DFT results

With LDA, we obtain for the (11-20) surface of RuIr3 [R-3m] (8.1 Å film) a DOS near EF (about ±0.2 eV) of 1.276 states/eV per atom.

Calculations on the (001) surface of Ca4PdIn [C2/c] (11.2 Å film) with r2SCAN+rVV10 (remark: doubtful: it includes the strain energy of another functional's geometry) yield a surface energy of 0.78 J m⁻².

With HISS, we obtain for P_{N} in La3NTe3 [C2/m, monoclinic] (1 in 4) a calculated maximum gap around the Fermi energy of 1.823 eV and a calculated energy gap between occupied and unoccupied states of 1.823 eV.

Calculations on P_{i}^{×} in Ga4In2P3As3 [P-4m2, tetragonal] (24-atom cell, from the pure elements) with PET-OMat-S (machine-learned potential) yield a defect formation energy of 2.54 eV.

With r²SCAN, we obtain for Sr4In2Ga [R-3m] a unit cell dimension a of 5.662 Å, a lattice constant c of 27.98 Å, a volumetric mass density of 4.168 g/cm3, a mean nearest-neighbour (NN) spacing of 3.420 Å and a closest atom–atom distance of 3.411 Å.

Calculations on a (010) slab of Sn5HgSe6 (tin mercury selenide) [C2/m, monoclinic] (6.3 Å film) with HSEsol (remark: doubtful: this k-mesh is coarse for a metal) yield an E_vac − EF of 4.41 eV.

With HSE06+D3, we obtain for W3Se4STe [P1, triclinic] a mixing enthalpy with respect to Cm W3S5Te and Cm W3Se5Te of 1.837 meV per atom.

As measured, undoped HfO2 (phase not stated) has a band gap of 5.68 eV (approximate value). With HSE06, we obtain for W_{Hf} in hafnium dioxide [P4_2/nmc, tetragonal] (25% W) a calculated maximum gap around the Fermi energy of 2.902 eV, a calculated energy gap between occupied and unoccupied states of 2.902 eV and a total spin moment per cell of 2 Bohr magnetons.